At the r2SCAN level, the recoil ejection of TiO from the surface of initially bare TiN(100), then modified (N replaced by O: 8.4 per nm²) (kick along the outward normal to the group TiO as a whole with ligands that it shared with its neighbours, which has 2 Ti-N, 2 Ti-O and 4 O-Ti bonds to the surface and whose Ti lies 0.36 Å below the highest atom, 0.71 nm² cell at 0 K) shows a mean length of its Ti–N bonds with the surface prior to the kick of 2.01 Å, a mean length of its Ti–O bonds with the surface prior to the kick of 2.18 Å, a mean length of its O–Ti bonds with the surface prior to the kick of 2.15 Å, a d_Ti–O (intragroup, before kick) of 2.12 Å, a net charge of the group from Bader analysis before the impulse of 0.21 e and an atoms-in-molecules (AIM) charge on the kicked Ti before the impulse of 1.64 e.